Crystal	Symmetry	Case	Functional	Remark	Result
(CH3)2NNH2(ads) → N(CH3)2(ads) + NH2(ads) on EtCp-precovered Rh(111) (1.9 (EtCp) per nm²)	-	slab area 1.57 × 10⁻¹⁴ cm² per cell	RPBE//rev-vdW-DF2	any barrier to entering the layer is left out	saddle-point energy with respect to the gaseous reactant 0.31 eV
Rh2Si	Pnma	(001) surface, Co2Si-type structure, axes b < a < c, 22.1 Å slab, relaxed in the 1×1 cell, cut between atomic planes 0.80 Å apart, with Rh outermost on both sides, for the Rh atom 0.77 Å below the outermost atom	r²SCAN	r2SCAN probably overstates the clean faces' magnetism	atomic displacement along the outward surface normal from the bulk-truncated position 0.00 Å; lateral atomic relaxation from the bulk-truncated position 0.03 Å; partial charge from Bader analysis -0.52 e; nearest Rh–Si separation 2.374 Å
α-quartz SiO2(10-10) with 7.6 vicinal silanols per nm²	-	O atom (bonded to O and Si of the surface) of reacted atomic O (turned into HO2 (with OH from the slab, on Si)), coverage 0.76 per nm²	r2SCAN on r2SCAN+rVV10 geometries	other products may be lower; less sure, as electrons probably drifted into a level that the hole pulls down	atoms-in-molecules (AIM) charge on O with the core vacancy present and its charge counted -0.42 e; gain in QTAIM electron population of the adsorbate due to the core hole (exaggerates the charge transfer) 0.60
Al1 N1	-	(N(i) + Si(Al)) complex, charge +1, spin 1/2, about Cs symmetry, nucleus: N with 1 N at 1.35 Å, 1 Si at 1.70 Å and 3 Al at 2.17 to 2.24 Å, part of the defect and with the most spin	r2SCAN on HSE06 geometries	in a test radical the isotropic part was over 25% off the all-electron value	a_iso(¹⁴N) 28.7 MHz; dipolar hyperfine coupling T of ¹⁴N (A∥ = A_iso + 2T) 25.5 MHz
rutile GeO2	-	(V(O) + N(O)) complex, charge -1, C1 symmetry, local vibrational mode: the only one	PBEsol at r2SCAN's lattice	its lab check passed, but had no case like this	harmonic wavenumber 948 cm⁻¹
Si at the coincidence interface of Ir(111) with Ti(0001)	-	one solute atom per 1.02 nm², matched at 16:13 surface cells, rotated by 13.9°, Ti strained by 2.7% and 2.7%	RPBE	not checked against measurements; an idealized interface, with no sites tried inside the Ti; the interface's composition is only metastable; a lower structure may exist	energy change on moving the solute from a substitutional site in bulk Ir to the most stable segregation site -0.22 eV
hydroxylated anatase TiO2 (001) facet with 4.7 singly coordinated OH groups per nm²	-	surface Ti atom (bonded to 5 O, and to N of the adsorbate; 1.6 Å below the adsorbate-free surface's top heavy atom) beside intact adsorbed 1,2,4-triazole, adsorbate coverage of 0.78 per nm²	PBEsol ΔSCF on r2SCAN+rVV10 geometries	the real surface's full reconstruction is left out; its calibration, in a metal, may not carry over; less sure for a transition metal in a compound	E_B(Ti 2p3/2) (adsorbate-free surface E_vac = 0, calibrated to one experimental line) 463.09 eV
gaseous SiF3SiF3	-	-	ωB97X-D3(BJ)	-	molecular dipole moment 0.00 D
aqueous [Zr(C3H7NO2)(OH)4(H2O)]	-	octahedral, singlet, ligand bound by 1 carboxyl O, protonated at amine N; ligand, in any protonation state: β-alaninate	ωB97M-V/SMD//B3LYP-D4 with 12 explicit outer waters	-	total IAO charge on the outer water molecules -0.18 e
ordered Hf0.5Zr0.5O2	Pc, monoclinic	(V(Hf) + W(Hf)) complex, polar orthorhombic phase, Hf and Zr in alternate (001) planes, charge -3, spin 1/2, about C1 symmetry, nucleus: W with 7 O at 1.82 to 2.32 Å, part of the defect and with the most spin	PBEsol on HSE06 geometries	transition-metal guests' couplings missed their lab check; the orbital term is left out, and may be large; the isotropic part lacks core polarization	dipolar hyperfine constant T(¹⁸³W) (A∥ = A_iso + 2T) 30.9 MHz
monoclinic Ga2O3	-	(Zn(Ga) + Ti(Ga)) complex, charge +1, spin 1/2, on the Ga site with 4 O at a mean 1.84 Å and the Ga site with 6 O at a mean 2.00 Å, about C1 symmetry, nucleus: Zn with 4 O at 1.90 to 1.99 Å, part of the defect, 1.99 Å from the atom with the most spin	HSE	the isotropic part lacks core polarization	⁶⁷Zn principal hyperfine coupling constant (smallest in magnitude) -9.21 MHz; ⁶⁷Zn HFC tensor eigenvalue of intermediate magnitude -9.49 MHz; zinc-67 hyperfine interaction along the principal axis of strongest coupling -12.8 MHz
the first transition state in the aqueous cleavage of the B-N bond of B(NH2)(OH)-NHB(NH2)2 (a cluster model of boron nitride) by water	-	3 further explicit waters, in pure water, associative path; at this point: B-O forms	ωB97M-V/SMD//B3LYP-D4	-	Wiberg bond index of the B–N bond to the leaving group 0.95; q_IAO(central B) 0.81 e; IAO-derived partial atomic charge on the N being displaced -0.85 e; WBI(B–O, forming) 0.32
diffusion of the Si vacancy along the coincidence interface of C54 TiSi2(001) with Ta-terminated WC-type TaN(0001)	-	supercell of 7:19 surface unit cells, 4.2° in-plane rotation, -1.2% and -1.8% strain applied to TaN, indexed with a < b < c	GGA-PBEsol	the same calculation in r2SCAN missed its lab check; an idealized interface	segregation energy relative to the same defect in bulk TiSi2 (negative = favourable) -1.00 eV
reaction Al(acac)(CH3)* → Al(acac)* + CH3* on Al-terminated NiAl(100)	-	acac: acetylacetonate	rev-vdW-DF2	-	Al-C separation at the saddle point for the dissociating bond 2.54 Å; modulus of the imaginary harmonic frequency of the transition structure on a rigid slab 106 cm⁻¹; q_Bader(ads) at the TS -2.10 e; zero-point energy contribution to the forward activation barrier -0.01 eV
Si–O bond hydrolysis of SiH(SiH3)2–OH (Si cluster model) in water	-	model with 3 extra explicit waters, reacting associatively in pure water	r2SCAN-D4/SMD//B3LYP-D4	this method missed its lab check	activation free energy at 25 °C (largest rise from the reactants or any earlier minimum) 82.2 kJ/mol; log10 of the per-bond transition state theory rate in s⁻¹ at 25 °C in pure H2O -1.6
Cd1 Te1	-	Pd(i)	r2SCAN+rVV10 with HSE06 band edges	a lower state may be missing; a further charge may be stable	highest stable charge state 1 e; lowest stable charge state q 0.00 e
ordered Mg0.125Zn0.875Se	F-43m, cubic	K(Mg), atomically ordered alloy, each species in equilibrium with its pure elemental phase	HSE	not checked against measurements	formation energy for E_F in the middle of the band gap 2.90 eV; defect charge state q (E_F at midgap) -1 e; defect formation energy of the +1 charge state for E_F at the valence band edge 2.89 eV; defect formation energy of the 0 charge state for E_F at the valence band edge 3.47 eV; defect formation energy of the -1 charge state for E_F at the valence band edge 4.15 eV
amorphous gallium zinc oxide with an atomic Ga:Zn ratio of 1:5	-	Zn atom (bonded to 4 O; 3.19 Å from the defect) at an O vacancy (charge +2; the missing O was bonded to 1 Ga and 3 Zn; nearest metals Zn at 1.8 Å, Zn at 2.1 Å, Zn at 2.3 Å, Ga at 2.5 Å and Zn at 3.2 Å)	LAK on r2SCAN geometries	such values missed their lab check; a learned potential made the glass	⁶⁷Zn quadrupole coupling constant (C_Q) 36.5 MHz
HfC	Fm-3m	interstitial Ti	RPBE on r2SCAN geometries	not checked against measurements	solution energy of Ti relative to bulk Ti 7.04 eV
rhombohedral YOF	-	Sr(Y), Δμ_i = 0 for all elements, relative to the elemental phases	rev-vdW-DF2 with HSE06 band edges	not checked against measurements	formation energy for E_F in the middle of the band gap 2.23 eV; defect charge state q (E_F at midgap) -1 e
gaseous MoO2(NH2)(iPr-amd)	-	name: amido(N,N'-diisopropylacetamidinato)dioxomolybdenum	PBE0-D3(BJ)//ωB97X-D3(BJ)	not checked against measurements	vertical IE 7.78 eV; first adiabatic ionization energy 7.51 eV; electron affinity at the fixed neutral geometry 0.09 eV; EA_ad 0.94 eV; anion vertical detachment energy 1.91 eV
Hf1 O4 Si1	I4_1/amd, tetragonal	(Y(Hf) + Si(Hf)) complex, charge 0, spin 1/2, about Cs symmetry, nucleus: O with 1 Si at 1.61 Å and 2 Hf at 2.12 to 2.27 Å, 2.7 Å from the atom with the most spin, mean of 2 alike	DD-PBE0 on HSE06 geometries	a lower, rearranged state exists	¹⁷O isotropic hyperfine coupling constant -1.50 MHz; ¹⁷O dipolar hyperfine coupling T (A∥ = a_iso + 2T) -4.92 MHz; atomic spin population (Voronoi partitioning) 0.025 electrons
a (001) superlattice of perovskite SrTiO3 and SrHfO3	-	3 and 1 cation planes in turn, stress-free, space group Pc, pseudocubic axes a ≤ b, single domain at 0 K and fixed strain	GGA-PBEsol	the same calculation in r2SCAN+rVV10 missed its lab check; functionals disagree on how polar it is; the cell is polar, so this may be a frozen ferroelectric's response; its symmetry isn't settled; omits the quantum motion that keeps real SrTiO3 non-polar	lowest principal static dielectric constant 57.3; intermediate principal value of the static permittivity tensor 87.7; largest principal static dielectric constant 136
Al1 Os1	Pm-3m, cubic	Zn(Os), chemical potentials bounded by the elemental phases or spontaneous vacancy formation, competing compounds not considered	RPBE on r2SCAN geometries	not checked against measurements	heat of solution of bulk zinc at the Os-rich limit 0.38 eV; heat of solution of bulk zinc at the Al-rich limit -0.34 eV
O-deficient, Tm-doped monoclinic HfO2 (P21/c), 6.25% of cation sites holding Tm and 1.56% of O sites empty for charge neutrality	-	zero pressure, one Hf30Tm2O63 SQS	r2SCAN+rVV10	-	ECN of Tm 6.3; mean interatomic distance from Tm to its bonded neighbors 2.218 Å; ECN of Hf 6.7; mean interatomic distance from Hf to its bonded neighbors 2.125 Å; ECN of O 3.4; mean interatomic distance from O to its bonded neighbors 2.130 Å
Mg1 O1	-	Zr(Mg), charge 0, spin 1, about D4h symmetry, nucleus: Zr with 6 O at 2.21 to 2.28 Å, part of the defect and with the most spin	DD-PBE0 on HSE06 geometries	-	atomic spin population (Voronoi partitioning) 1.323 electrons
amorphous InGaZnO4 with 6.9 OH/nm²	-	band of the torsion of CH3 bonded to C (mixed with the skeletal bend at N bonded to two C and Si; one mode per cell) at the reacting site before the step O-H* + O-SiH2(NEt2)* → (O)2SiH2* + HNEt2 (earlier: SiH2(NEt2)2 binds at O-H and loses NEt2 as HNEt2), computational cell 1.2 nm² in area	GGA-PBEsol	not checked against measurements; one small patch, and a learned potential made the glass	IR band intensity per simulation cell (electric field along the surface normal) 0.1 km/mol
bare tetragonal SrTiO3(001), SrO-ended	-	ordered monolayer of the alcohol C8H18O (R-OH → RO* + H*, R = octyl, H* on a surface anion)	r2SCAN+rVV10 on rev-vdW-DF2 geometries	not checked against measurements; a small difference, which magnifies errors	incremental reaction energy per added molecule (3.30 → 4.95 nm⁻², negative if exothermic) -1.8 eV
Be at the Σ9 (114)[1-10] symmetric tilt grain boundary in bcc Mo	-	most stable interstitial site, one solute atom per 0.84 nm²	r²SCAN	this method missed its lab check	energy of the segregated solute minus that of the solute on a substitutional site in bulk Mo -1.02 eV
Al1 C1 Ti2	P6_3/mmc, hexagonal	interstitial Ar diffusion, via kick-out of Al by Ar, along [001], the slowest diffusion direction	r2SCAN + harmonic transition-state theory	not checked against measurements; one hop wasn't confirmed by a DFT saddle, so a barrier may be higher; a lower path may have been missed; most of the impurity would be trapped at vacancies, so a measured diffusivity would be lower	log₁₀[D(100 °C)/(m² s⁻¹)] -86.8; log₁₀[D(400 °C)/(m² s⁻¹)] -50.4; log₁₀[D(800 °C)/(m² s⁻¹)] -33.6; diffusion activation energy Q (from the slope of the Arrhenius plot at 400 °C) 6.04 eV; log10 D_0 (D_0 in m²/s, T = 400 °C) -5.2
gas-phase formation of Ta(CH3)Cl2I2 and CH4 from Ta(CH3)2Cl2I and HI by protonolysis	-	-	transition-state theory with Eckart tunneling on ωB97M-V//ωB97X-D3(BJ)	this method missed its lab check on rates	log₁₀ of the second-order rate constant (cm³ molecule⁻¹ s⁻¹) in the infinite-pressure limit at 100 °C -20.7; log₁₀ of the second-order rate constant (cm³ molecule⁻¹ s⁻¹) in the infinite-pressure limit at 200 °C -19.4; log₁₀ of the second-order rate constant (cm³ molecule⁻¹ s⁻¹) in the infinite-pressure limit at 300 °C -18.4; log₁₀ of the second-order rate constant (cm³ molecule⁻¹ s⁻¹) in the infinite-pressure limit at 400 °C -17.7
aqueous cleavage of the Si-F bond of Si(OH)3-F by water (helped by F⁻)	-	associative pathway, 3 additional explicit waters, etchant concentration 1 mol/L	LC-ωPBE-D3(BJ)/SMD//B3LYP-D4	this method missed its lab check	G_rel of the product complex (25 °C, reference: infinitely separated reactants) 7.5 kJ/mol